First-principles data

According to rev-vdW-DF2, MgHfCuZn (F-43m, cubic) has a volume of 16.7 Å³/atom.

At the r²SCAN level, NbW5 (P-1) shows a volume of 16.2 Å³/atom.

At the HSE level, BaSrAu2Si4P6 (Pm, monoclinic) shows a volume of 23.0 Å³/atom.

According to GGA-PBEsol, ScTiFe4 (F-43m) (remark: doubtful) has a volume of 12.8 Å³/atom.

According to r²SCAN, CsRbSnBrCl3I2 (C2) has a volume of 37.0 Å³/atom.

According to r²SCAN+D3(BJ), In3Ga5Se5S3 (P3m1) (at 1 GPa) has a volume of 24.4 Å³/atom.

At the rVV10 level, HfSiP2 (Pm, monoclinic) shows a volume of 17.1 Å³/atom.

At the GGA-PBEsol level, OsRuSb4 (P2/m, monoclinic) shows a volume of 21.1 Å³/atom.